DFT results

When neutral interstitial gallium (Gaᵢ) in GaSb (32-site supercell) is calculated with DFT-PBE, the max. displacement of host atoms is 0.119 angstrom. When neutral interstitial selenium (Seᵢ) in NaH₆Al₃Se₂O₁₄ [R3̄m] (26-site supercell) is calculated with DFT-PBEsol, the max. displacement of host atoms is 1.379 angstrom. When a neutral O interstitial in Rb2PtI6 [Fm-3m] (36-atom cell) is calculated with DFT-PBE, the max. displacement of host atoms is 0.096 angstrom. When a neutral Ti interstitial in Ti3NiSi4 [Pm] (32-atom cell) is calculated with DFT-PBEsol, the max. displacement of host atoms is 1.543 angstrom. When a neutral O interstitial in L12 Ni3Pd [Pm-3m] (32-atom cell) is calculated with DFT-PBE, the max. displacement of host atoms is 0.160 angstrom. When neutral interstitial selenium (Seᵢ) in MoWSeTe₃ [P3m1] (24-site supercell) is calculated with rev-vdW-DF2, the max. displacement of host atoms is 0.363 angstrom. We ran DFT-PBEsol on neutral interstitial aluminum (Alᵢ) in Al₆GaSb₇ [I4̄m2] (28-site supercell) and found that its max. displacement of host atoms is 0.081 angstrom. When neutral interstitial oxygen (Oᵢ) in rutile (TiO₂) (24-site supercell) is calculated with DFT-r2SCAN, the max. displacement of host atoms is 0.850 angstrom. We ran DFT-r2SCAN on neutral interstitial yttrium (Yᵢ) in ScYSiO₅ [C2] (32-site supercell) and found that its max. displacement of host atoms is 1.060 angstrom. We ran DFT-PBE on a neutral H interstitial in beta-Ge3N4 [P63/m] (28-atom cell) and found that its max. displacement of host atoms is 0.285 angstrom. When a neutral C interstitial in CsNC [Amm2] (36-atom cell) is calculated with DFT-PBEsol, the max. displacement of host atoms is 1.026 angstrom. We ran rev-vdW-DF2 on a neutral Sb interstitial in HgGeSb2Te5 [P3m1] (36-atom cell) and found that its max. displacement of host atoms is 0.436 angstrom. When a neutral sulfur-site vacancy (V(S)) (site 1 of 2) in MnPS₃ [C2/m] (30-site supercell) is calculated with rev-vdW-DF2, the max. displacement of host atoms is 0.305 angstrom. When neutral interstitial magnesium (Mgᵢ) in ordered MgTe₀.₅S₀.₅ [P4̄m2] (32-site supercell) is calculated with DFT-PBE, the max. displacement of host atoms is 0.860 angstrom. When a neutral oxygen-site vacancy (V(O)) (site 4 of 6) in ordered W₀.₇₅Mo₀.₂₅O₃ [P4] (32-site supercell) is calculated with DFT-PBEsol, the max. displacement of host atoms is 0.510 angstrom. We ran DFT-PBE on neutral hydrogen at an interstitial site (Hᵢ) in Zr₃HfCN₃ [R3m] (32-site supercell) and found that its max. displacement of host atoms is 0.103 angstrom.